Simulation summary

formula & space group & system & method & remark & result \\
\hline
fluorinated monoclinic HfO2(-111), with 18.3 F per nm² & - & O atom (bonded to C, and to Hf of the surface; accepting an H bond from O) of intact adsorbed hexafluoroacetylacetone (enol), coverage 0.76 per nm² & r²SCAN on r²SCAN+rVV10 geometries & the surface is metastable, as it has a lower form; a bond of the surface opens & Bader charge on O in the ground state -1.21 e; Bader charge of O with the core hole (hole charge included) -0.73 e; Bader electrons gained by the adsorbate upon core-hole creation (overestimates the charge transfer) 0.12 \\
AlClI2* dissociation to AlI2* + Cl* on the NiAl(110) surface exposing both Al and Ni & - & - & harmonic transition-state theory on r²SCAN+rVV10//rev-vdW-DF2 & the same calculation in rev-vdW-DF2 missed its lab check on barriers; a pose with a barely broken bond is lower & base-10 logarithm of the forward reaction rate constant in s⁻¹ at 200 °C 7.9; base-10 logarithm of the forward reaction rate constant in s⁻¹ at 300 °C 8.8; base-10 logarithm of the forward reaction rate constant in s⁻¹ at 400 °C 9.4 \\
CH2C(O)CCO* + O* → CHC(O)CCO* + OH* on Ir(211) & - & - & harmonic transition-state theory on rev-vdW-DF2 & this method missed its lab check on barriers & log10 of the forward rate constant in site⁻¹ s⁻¹ at 200 °C and unit coverages -4.5; log10 of the forward rate constant in site⁻¹ s⁻¹ at 300 °C and unit coverages -1.5; log10 of the forward rate constant in site⁻¹ s⁻¹ at 400 °C and unit coverages 0.6; log10 k_b (s⁻¹ per site, unit coverages) at 300 °C -0.9 \\
β-Si3N4 & - & nearest-neighbor Hf_Si–B_Si pair, charge -1, C1 but nearly Cs symmetry, local vibrational mode: the 3rd highest of 3, in a phonon gap & DFT-r2SCAN & its lab check passed, but had no case like this; may lie within the host's longitudinal optical band & ¹¹B→¹⁰B isotope shift of the harmonic frequency for the defect's B atom 6.5 cm-1; harmonic ¹⁴N → ¹⁵N isotope shift for an N atom 1.78 Å from the defect B atom -5.5 cm-1 \\
CH2CHNH2(a) → CHCHNH2(a) + H(a) on the Si-terminated (111) face of NiSi2 & - & - & rev-vdW-DF2 & not checked against measurements & reaction energy with each species adsorbed separately 0.12 eV \\
Co substituting for Al at the Σ3 (111)[1-10] symmetric tilt grain boundary in CsCl-type RuAl & - & 6.49 solute atoms per nm² & LDA + Landauer transport & the same calculation in r2SCAN missed its lab check on pure metals' clean boundaries; what a magnetic solute adds depends strongly on the functional; may not be converged; its magnetic state is unsure & solute-induced increase in specific grain boundary resistance 0.66 fΩ m²; AR 2.15 fΩ m²; average reflection probability R 74.8 %; Landauer–Büttiker conductance per unit area 0.3475 ×10¹⁵ S/m² \\
reaction cyclo[CH2CH2CHCHCH]* → CpH* + H* on Si-terminated PtSi(011) (axes b < a < c) & - & - & rev-vdW-DF2 & not checked against measurements & reaction energy with each species adsorbed separately -0.36 eV \\
Ti5Si3 & P63/mcm & V_Ti–O complex, most stable of the nonequivalent Ti vacancy sites, O neighboring 5 Ti & RPBE on rescaled r²SCAN geometries & not checked against measurements; includes the vacancy's move to another kind of site; a site further from the vacancy may bind it more & E_b of interstitial O to the vacancy (no ZPE, E_b > 0 for attraction) -0.52 eV; O–vacancy binding energy (relative to interstitial O, positive for attraction, with r2SCAN ZPE correction) -0.52 eV \\
gaseous GeI & - & name: iodogermylidyne radical & r²SCAN-D4//ωB97X-D3(BJ) & not checked against measurements; probably a little low, as the bonds to iodine come out too short & vertical electron affinity (VEA) 1.41 eV; vertical electron detachment energy of the anion 1.67 eV \\
gas-phase reaction Al(C2H5)2(MeCp) → Al(C2H5)2 + MeCp & - & - & PBE0-D3(BJ) & not checked against measurements & 298 K enthalpy of reaction 319.7 kJ mol⁻¹; Δ_rS(298 K, 1 bar) 206 J/(mol K) \\
amorphous In-Ga-Zn-O (In:Ga:Zn = 2:1:1) & - & In atom (bonded to 5 O; to 6 O without the defect; 2.45 Å from the defect) at an O vacancy (charge +2; the missing O was bonded to 2 In and 1 Zn; nearest metals In at 2.5 Å, In at 2.5 Å, Zn at 2.6 Å, Ga at 2.7 Å and Ga at 3.4 Å) & DFT-r2SCAN & such values missed their lab check, which had only other elements; a learned potential made the glass; the sign means little, as η is near 1 & ¹¹⁵In C_Q -286 MHz; quadrupolar asymmetry 0.99 \\
amorphous In-Ga-Zn oxide (In:Ga:Zn = 10:1:1) & - & In atom (bonded to 5 O and 1 H; to 6 O without the defect; 2.04 Å from the defect) at an O vacancy holding two H (charge +2; as one H on metal and a hydroxyl; the missing O was bonded to 3 In; nearest metals In at 1.8 Å, In at 2.3 Å, In at 2.3 Å, In at 3.2 Å and In at 3.6 Å) & DFT-r2SCAN & such values missed their lab check, which had only other elements; a learned potential made the glass & ¹¹⁵In C_Q -162 MHz; quadrupolar asymmetry 0.23 \\